Simulation summary

When SiH2I2 adsorbed on GaN(0001), with NH2 on three in four of the top Ga atoms and NH3 on the rest (coverage 0.95 per nm², intact) is calculated with r2SCAN+rVV10 (remark: the slab has an unscreened polarization field), the shortest nonbonded distance from I of the adsorbed species to H of the substrate surface is 3.20 Å, the largest change in d(I–Si) from the free to the adsorbed molecule is 0.012 Å and the largest change in d(Si–H) from the free to the adsorbed molecule is 0.001 Å.